Formula; System; Theory; Remark; ²H QCC (C_Q) [MHz]; EFG asymmetry parameter η
amorphous InGaZnO4; "H atom (neighbours Zn at 1.63 Å (which has 3 O), Ga at 1.90 Å (4 O); nearest O at 2.46 and 2.55 Å) at interstitial H (charge -1; as H on metal; nearest metals Zn at 1.6 Å, Ga at 1.9 Å, Zn at 2.7 Å, Zn at 3.0 Å and Zn at 3.6 Å)"; LAK on r²SCAN geometries; "such values missed their lab check, which had only other elements; a learned potential made the glass; usually not the lowest form at this charge"; 0.060; 0.42